Pb3O4 (space group Pbam), oxygen-site selenium (Se_O) (4-fold site), 1 in 16 by DD-RSH-CAM → calculated widest gap near the Fermi level 2.581 eV, calculated gap between filled and empty levels 2.581 eV [measured: undoped Pb3O4 (red lead, P42/mbc): band gap 2.25 eV]